Computed values

RPBE on r2SCAN geometries run on ruthenium monosilicide (RuSi) in Pm3̄m, dissolved Ca, rich limits from the elemental reference phases or the onset of spontaneous vacancy formation, neglecting secondary compound phases (remark: the same calculation in r2SCAN missed its lab check; may not be converged with the cell's size; this route is in doubt) finished: equilibrium activation energy of diffusion by Ru vacancies, from its most stable site (Ru-rich) = 6.16 eV, equilibrium activation energy of diffusion by Si vacancies, from its most stable site (Ru-rich) = 2.32 eV, equilibrium activation energy of diffusion by Ru vacancies, from its most stable site (Si-rich) = 4.74 eV, equilibrium activation energy of diffusion by Si vacancies, from its most stable site (Si-rich) = 2.79 eV
r2SCAN run on Ru2Al3 in I4/mmm, dissolved Be, rich limits set by the pure elements or spontaneous vacancies, ignoring other compounds (remark: this method missed its lab check) finished: equilibrium activation energy of diffusion by Ru vacancies, from its most stable site (Ru-rich) = 7.78 eV, equilibrium activation energy of diffusion by Al vacancies, from its most stable site (Ru-rich) = 2.95 eV, equilibrium activation energy of diffusion by Ru vacancies, from its most stable site (Al-rich) = 3.59 eV, equilibrium activation energy of diffusion by Al vacancies, from its most stable site (Al-rich) = 5.14 eV
RPBE on r2SCAN geometries run on ruthenium aluminide (RuAl) in Pm3̄m, dissolved K, rich limits from the elemental reference phases or the onset of spontaneous vacancy formation, neglecting secondary compound phases (remark: the same calculation in r2SCAN missed its lab check; may not be converged with the cell's size; this route is in doubt) finished: equilibrium activation energy of diffusion by Ru vacancies, from its most stable site (Ru-rich) = 3.28 eV, equilibrium activation energy of diffusion by Ru vacancies, from its most stable site (Al-rich) = 2.01 eV